Be on Ge's site in diamond-cubic Ge [Fd-3m] (charge -2, no free-carrier scattering, 1e20 defects/cm³) was studied in PBEsol (partly with r2SCAN force constants) + T-matrix and Boltzmann transport (remark: the same calculation in r2SCAN missed its lab check on dopants that give free carriers; from a small supercell, whose images affect the defect strongly; the host's gap nearly or wholly closes in this functional), where its ⟨τph-def⁻¹⟩ at 0.5 THz (IFC perturbation only) equals 0.015 ns⁻¹, its ⟨τph-def⁻¹⟩ at 1 THz (IFC perturbation only) equals 0.29 ns⁻¹, its ⟨τph-def⁻¹⟩ at 1.5 THz (IFC perturbation only) equals 2.3 ns⁻¹, its ⟨τph-def⁻¹⟩ at 2 THz (IFC perturbation only) equals 10 ns⁻¹, its ⟨τph-def⁻¹⟩ at 3 THz (IFC perturbation only) equals 10 ns⁻¹ and its ⟨τph-def⁻¹⟩ at 4 THz (IFC perturbation only) equals 7.1 ns⁻¹.
Within HSE06-D3(BJ)//r2SCAN+rVV10, the reaction O-H* + Ru(EtCp)2 → O-Ru(EtCp)* + EtCpH (Ru(EtCp)2 = bis(ethylcyclopentadienyl)ruthenium) at a full inhibitor layer of acetic acid (bound by AcOH + OH* → C2H3O2* + H2O; 3.4 per nm²), less one molecule per cell, on a-SiO2 slab with 4.1 surface OH per nm² (1.45 nm² supercell) (remark: not checked against measurements; one patch of a glass that a learned potential made; the slab has a lower form) is found to have an ETS − E(separated reactants) of 1.35 eV, an activation barrier from the adsorbed state of 2.20 eV, an energy change of reaction from isolated reactants to adsorbed products of 0.68 eV and a ΔE, separated reactants → separated products of 1.83 eV.
An O atom (bonded to 1 In, 1 Ga and 1 Zn; 3.25 Å from the defect) at interstitial H (charge +1; as a hydroxyl; nearest metals Zn at 2.5 Å, Ga at 2.7 Å, In at 2.8 Å, Zn at 2.9 Å and Zn at 3.0 Å) in amorphous InGaZnO4 of low density (5.53 g/cm³) was studied in r²SCAN (remark: such values missed their lab check; a learned potential made the glass; the sign means little, as η is near 1), where its C_Q (e²qQ/h) of ¹⁷O equals -4.48 MHz and its ηQ equals 1.
Within r²SCAN, Ni_Si in elemental silicon (Si) (neutral charge state) (remark: rough, as its electronic state depends on the k-points) is found to have an off-center displacement of Ni of 0.21 Å.
Within RPBE//r2SCAN+rVV10, a rearranged form of amorphous Si3N4 with NH2 and NH, after replacing 0.9 NH2 per nm² by F (1.16 nm² cell) (remark: one patch of a glass that a learned potential made) is found to have a shift of the vacuum level from the unmodified surface, relative to the potential deep in the slab of 0.07 eV.
The bound Ar–vacancy pair, with the vacancy on the Al site, in ruthenium monoaluminide (RuAl) [Pm-3m, No. 221] was studied in r²SCAN (remark: not checked against measurements; the small cell strains the interstitial, raising its energy; the lone vacancy reconstructs, with one Ru atom moved from its own site to a site of Al), where its log10 of the vacancy concentration per host atom required to trap 50% of the Ar at 100 °C equals -78.2, its log10 of the vacancy concentration per host atom required to trap 50% of the Ar at 400 °C equals -43.2 and its log10 of the vacancy concentration per host atom required to trap 50% of the Ar at 800 °C equals -27.0.
wurtzite-type AlN with beryllium substituted on 8.33% and tin on 8.33% of the cation sites (σ = 0, single SQS configuration, Al40Be4Sn4N48) was studied in r2SCAN+rVV10, where its mean Born effective charge of nitrogen at right angles to the c axis equals -2.53 e and its mean transverse (Born) effective charge Z*T of N for displacement and polarization along c equals -2.70 e.
Within r²SCAN, a Ga atom (bonded to 4 O; 2.90 Å from the defect) at interstitial H (charge -1; as a hydroxyl; nearest metals Ga at 2.4 Å, Ga at 2.7 Å, In at 2.7 Å, Ga at 2.9 Å and Ga at 3.6 Å) in amorphous In-Ga-O with In:Ga = 1:5 (remark: such values missed their lab check; a learned potential made the glass; metals trap two of the electrons, and in HSE06 such forms are almost never as stable as charge +1; includes a lasting rearrangement of the glass) is found to have a ⁷¹Ga quadrupolar coupling constant C_Q of 15.5 MHz and a ηQ of 0.39.